formula, space group, system, method, remark, result
bare (111)-oriented iridium surface, -, "ordered monolayer of the phosphonic acid C7H9O3P (R-PO(OH)2 → RPO3H* + ½ H2, R = benzyl)", optB88-vdW on rev-vdW-DF2 geometries, "not checked against measurements; a thicker slab probably binds a little more strongly; a small difference, which magnifies errors", reaction energy per additional molecule as coverage goes from 3.93 to 4.49 nm⁻² (negative if favourable) -0.7 eV; reaction energy per additional molecule as coverage goes from 4.49 to 5.24 nm⁻² (negative if favourable) -0.5 eV
substrate-free film of 7 cation layers cut parallel to (0001) from a wurtzite-type ZnO crystal (P63mc), -, "2×2 cell, with 2 × (OH⁻ added on the positive face and H⁺ added on the negative face), doped with 1 Ga for Zn and 1 N for O per 36 Å² cell, dopants in the outermost cation layer at the polarization's negative face", r2SCAN on r2SCAN+rVV10 geometries, not checked against measurements, solution energy (taking up β-Ga2O3 and NH3 and giving off wurtzite ZnO and H2O) 0.195 eV per Ga
amorphous indium gallium oxide with an atomic In:Ga ratio of 1:2, -, "O atom (neighbours Ga at 1.93 Å (which has 4 O), Ga at 1.96 Å (3 O), Ga at 2.05 Å (4 O), In at 2.31 Å (5 O); 3.44 Å from the defect) at an O vacancy holding one H (charge 0; as H on metal; the missing O was bonded to 2 In and 2 Ga; nearest metals Ga at 1.7 Å, Ga at 2.3 Å, In at 2.4 Å, In at 2.6 Å and Ga at 3.6 Å)", r2SCAN, not checked against measurements; a learned potential made the glass; it may ionize in a larger cell; this form is never the stable one in HSE06, ¹⁷O isotropic hyperfine coupling constant -90.0 MHz; ¹⁷O hyperfine principal value (smallest in magnitude) -81.0 MHz; principal value of A(¹⁷O) with the second-largest magnitude -81.0 MHz; largest-magnitude principal component of the oxygen-17 hyperfine interaction -108 MHz
ordered Hf0.5Zr0.5O2, Pc, "substitutional Co on the Hf site, polar orthorhombic phase, Hf and Zr in alternate (001) planes, charge -3, spin 1, about C1 symmetry, nucleus: O with 1 Hf at 2.08 Å, 2 Zr at 2.11 to 2.17 Å and 1 Co at 2.35 Å, 2.35 Å from the atom with the most spin", HSE06, -, smallest-magnitude principal value of the ¹⁷O hyperfine tensor -9.18 MHz; principal component of A(¹⁷O) with the second-largest magnitude -9.46 MHz; ¹⁷O HFC principal value A_ii (greatest in magnitude) -15.7 MHz; core-polarization contribution to the ¹⁷O isotropic hyperfine coupling constant 0.99 MHz
ordered In0.5Ga0.5As, -, "In recoil, CuAu-ordered zinc blende structure, bonded to 4 As, 144-atom cell at 0 K, kicked along [-0.52 -0.3 1], 24° from pointing at a bonded neighbour, on a line that passes 1.1 Å from the As atom 2.4 Å ahead, one trajectory after a recoil of 17.2 eV", RPBE on r2SCAN geometries, not checked against measurements, stored defect energy after relaxation 4.36 eV
wurtzite GaN, P63mc, "Cd on Ga's site next to a vacancy of Ga, net spin 2 μB at charge 0 and 3 μB at charge -1, in a metastable form at charge 0", r2SCAN, "the same atoms are lower as another defect; may be a broken-symmetry spin state; the spin is unsure; from an extrapolated curve; such barriers missed their lab check, and real ones can be far lower", "classical hole-capture energy barrier from the crossing of the configuration-coordinate curves, initial charge -1 0.02 eV"
fluorinated monoclinic HfO2(001) surface with 7.6 bridging fluorine atoms per square nanometre, -, "recoil ejection of Hf from the surface, kick 50° from the outward normal at a random open azimuth to the Hf atom, which has 4 Hf-O and 2 Hf-F bonds to the surface and lies 1.13 Å below the highest atom, 1.06 nm² cell at 0 K", PBEsol on r2SCAN geometries, not checked against measurements, energy to remove a neutral Hf atom to infinity without relaxation 25.34 eV
reaction Si3H8* → SiH3SiH2SiH2* + H* on Si-terminated PtSi(011) (axes b < a < c) precovered with 3.8 CH2CHCH2 per nm², -, 1.58 nm² cell, RPBE//rev-vdW-DF2, "the saddle has no imaginary mode on a rigid slab; the reactant is unbound in this method, so this means little", barrier height from the adsorbed reactant to the transition state 1.44 eV